First-principles data

| formula | system | functional | remark | result |
|---|---|---|---|---|
| α-cristobalite SiO₂(101) slab bearing 4.9 single silanols (≡Si-OH) per square nanometer of surface | band of the O-H stretch of OH bonded to Si (one mode per cell) at the reacting site before the step Sn-O-H* + HfCl4 → Sn-O-HfCl3* + HCl (earlier: SnCl4 binds at O-H and loses Cl as HCl, then H2O replaces the grafted group's Cl with OH, releasing HCl (three times)), 1.6 nm² supercell | GGA-PBEsol | - | average length of the stretching bonds 0.974 Å |
| adsorbate-free Mo(110) | band of the Mo-O stretch of O bonded to C and three Mo (the higher in wavenumber of 2 such; one mode per cell) at the reacting site before the step OMe* + H* → MeOH (earlier: MeOH dissociates at a bond to H), 1.1 nm² supercell | rev-vdW-DF2 | - | average length of the stretching bonds 2.131 Å |
| adsorbate-free Rh(111) | band of the N-H stretch of NH bonded to N and two Rh (one mode per cell) at the reacting site after the step N2H4 → NHNH2* + H* (N2H4 dissociates at a bond to H), 1.0 nm² supercell | r²SCAN+rVV10 | the product may have lower forms | average length of the stretching bonds 1.019 Å; Cartesian interatomic force constant along the bond 39.3 eV/Å² |
| (0001) face of beta-Si₃N₄ carrying 6.0 NH₂ sites and 6.0 NH sites per nm² | band of the Si-N stretch of NH2 bonded to Si (mixed with the motion of the slab's own bonds; 5 modes per cell) at the reacting site before the step N-H* + Hf(NEtMe)4 → N-Hf(NEtMe)3* + HNEtMe, 1.5 nm² supercell | GGA-PBEsol | - | average length of the stretching bonds 1.732 Å |
| hydroxylated monoclinic HfO₂(001) (bridging OH density 7.6 nm⁻²) | band of the Mo-O stretch of O bonded to Hf and Mo (one mode per cell) at the reacting site after the step O-H* + O-MoO2Cl* → (O)2MoO2* + HCl (earlier: MoO2Cl2 binds at O-H and loses Cl as HCl), 1.1 nm² supercell | r²SCAN+rVV10 | the product may have lower forms | average length of the stretching bonds 1.789 Å; Cartesian interatomic force constant along the bond 28.6 eV/Å² |
| bare Ru(0001) | band of the antisymmetric N-C stretch of CH3 bonded to N (mixed with the rock of CH3 bonded to N; the lower in wavenumber of 2 such; 2 modes per cell) at the reacting site after the step Ta(NMe2)5 → Ta(NMe2)4* + NMe2*, 1.0 nm² cell | GGA-PBEsol | another conformer than in r2SCAN+rVV10; the product may have lower forms | average length of the stretching bonds 1.456 Å |
| hydroxylated (0001) surface of α-Al₂O₃ at a bridging OH coverage of 15.3 nm⁻² | band of the antisymmetric Si-C stretch of CH3 bonded to Si (one mode per cell) at the reacting site after the step O-H* + O-SiMe2(NMe2)* → (O)2SiMe2* + HNMe2 (earlier: SiMe2(NMe2)2 binds at O-H and loses NMe2 as HNMe2), 1.4 nm² supercell | rev-vdW-DF2 | the product may have lower forms | average length of the stretching bonds 1.891 Å |
| amorphous InGaZnO4 with 6.9 OH per nm² | band of the O-H stretch of OH bonded to Ga (one mode per cell) at the reacting site before the step O-H* + O-SiH3* → (O)2SiH2* + H2 (earlier: SiH3(NiPr2) binds at O-H and loses NiPr2 as HNiPr2), 1.2 nm² cell | rev-vdW-DF2 | one small patch, and a learned potential made the glass | average length of the stretching bonds 0.973 Å |
| adsorbate-free Cu(100) | band of the antisymmetric C-H stretch of CH3 bonded to N (2 modes per cell) at the reacting site after the step SiMe3(NMe2) → SiMe3* + NMe2*, 1.0 nm² supercell | GGA-PBEsol | the product may have lower forms | average length of the stretching bonds 1.111 Å |
| bare Si(100), with buckled dimers (p(2×2)) | band of the C-H stretch of CH bonded to two C and Hf (5 modes per cell) at the reacting site after the step HfCp(NMe2)3 → Hf(C5H5)(NMe2)2* + NMe2*, 1.2 nm² cell | r²SCAN+rVV10 | the product may have lower forms | average length of the stretching bonds 1.083 Å; Cartesian interatomic force constant along the bond 33.2 eV/Å² |